Computed values

tetragonal CuAu5Se3 (space group P4/nmm) was studied in r²SCAN+rVV10, where its theoretical density equals 12.82 g/cm^3, its E_hull (compound itself excluded from the hull) equals 135 meV per atom, its cohesive energy of the solid equals 3.42 eV per atom and its D(E_F) equals 0.39 per eV per atom.

monoclinic Sr2Ca2NiMnNb2O12 (space group Cc) was studied in r²SCAN, where its E_form equals -2.85 eV per atom.

Within r²SCAN, the (110) face of tetragonal Ti2V3H (space group I-4m2) is found to have a work function Φ of 4.00 eV.

Within r²SCAN+rVV10, tetragonal Cs4TlCl6 (space group P4/mnc) is found to have an atomic volume of 35.4 Å^3/atom.

K2GeH6 (space group Fm-3m) was studied in r²SCAN, where its E_form equals -0.08 eV per atom.

The (111) face of cubic Ba2Ru3O9 (space group I23) was studied in r²SCAN, where its surface formation energy equals 1.00 J/m^2.

rhombohedral Li2MnSn2Ta4S9 (space group R3m) was studied in LDA, where its spin-spiral wave vector magnitude q from the generalized Bloch theorem equals 358 ° per nm.

monoclinic ScHf(CN2)2N (space group C2) was studied in HSE06+D3, where its theoretical band-gap energy equals 4.12 eV.

Within r²SCAN+rVV10, orthorhombic NbPd3Te3 (space group Pnma) is found to have a theoretical band-gap energy of 0.00 eV.

Nb2MoSi2 (space group P4/mbm) (compare: mixture) was studied in RPBE against the same mixture, where its RPBE reaction energy for formation from the competing phases equals 38 meV per atom.

cubic Zr4C3 (space group Pm-3m) was studied in r²SCAN, where its E_form equals -0.80 eV per atom.

LaTiSbS6 (space group P21/m) was studied in r²SCAN+rVV10, where its theoretical density equals 4.06 g/cm^3, its E_hull (compound itself excluded from the hull) equals 87 meV per atom and its cohesive energy of the solid equals 4.62 eV per atom.

Within r²SCAN, rhombohedral Y2Mn3Se3Br6 (space group R3c) is found to have a bulk modulus of 14 GPa.

Within G₀W₀@HSE06, cubic lead zirconate is found to have a minimum direct G0W0 band gap (HSE06 starting point) of 3.97 eV and a minimum direct gap minus fundamental gap (G0W0 on HSE06) of 0.00 eV.

Within r²SCAN, tetragonal Be4SiO3N2 (space group I-4m2) is found to have an atomic volume of 7.5 Å^3/atom.

hexagonal ScBeCF (space group P63mc) was studied in HSE06, where its theoretical band-gap energy equals 3.22 eV.

Within r²SCAN+U+rVV10, monoclinic CuFe(CO3)2 (space group P21/c) is found to have a total magnetic moment per atom of 0.00 μ_B/atom.

Within r²SCAN+rVV10, tetragonal germanium ditelluride (GeTe2) (space group I-42d) is found to have an E_form of -0.02 eV per atom.

monoclinic SnNbF6 (space group P21/c) was studied in r²SCAN+rVV10, where its theoretical density equals 4.72 g/cm^3, its E_hull (compound itself excluded from the hull) equals 53 meV per atom and its cohesive energy of the solid equals 4.89 eV per atom.

Within r²SCAN+U, orthorhombic CuMgFeO3 (space group Pbca) is found to have a maximum magnetic moment on an individual atom of 3.84 μB, a magnetization of 0.00 T and an energy of the lowest non-ferromagnetic order relative to the ferromagnetic state of -64 meV per magnetic atom.

Within r²SCAN+rVV10, the (10-11) face of trigonal Cs3Eu2F9 (space group P-3m1) is found to have a surface formation energy of 0.33 J/m^2.

Within r²SCAN, the (105) face of tetragonal LuRu2Si2 (space group I4/mmm) is found to have a surface formation energy of 1.86 J/m^2.

Within r²SCAN, tetragonal CaNb4Pd2 (space group I4/mmm) is found to have an atomic volume of 18.8 Å^3/atom.

Within r²SCAN, triclinic KLaSi (space group P-1) is found to have a theoretical band-gap energy of 0.00 eV.

Within r²SCAN, monoclinic molybdenum(III) oxide (Mo2O3) (space group P21/m) is found to have a theoretical band-gap energy of 0.00 eV.

Within r²SCAN+U, tetragonal LuMnF6 (space group I4/mmm) is found to have an E_form of -3.52 eV per atom.

Sc2GaTiO5 (space group Cm) was studied in r²SCAN+U, where its E_form equals -3.20 eV per atom.

Within r²SCAN, orthorhombic LaMoN3 (space group Pna21) is found to have a high-frequency dielectric constant ε_∞ (r2SCAN) of 8.56.

Within r²SCAN+U, orthorhombic ZnCrF4 (space group Cmmm) is found to have a theoretical density of 4.44 g/cm^3 and an E_hull (compound itself excluded from the hull) of 69 meV per atom.

hexagonal Ba3CeNi2O9 (space group P63/mmc) was studied in HSE06, where its atomic volume equals 13.6 Å^3/atom.

Within r²SCAN, the (110) face of tetragonal TaMoO4 (space group I41md) is found to have a surface formation energy of 1.39 J/m^2.

As measured, CoGe (Ni3Sn4 type, C2/m) has a density of 8.24 g/cm³ (pycnometric). B20 cobalt monogermanide (space group P213) was studied in r²SCAN, where its theoretical density equals 9.05 g/cm^3, its cohesive energy of the solid equals 4.32 eV per atom and its D(E_F) equals 0.251 per eV per atom.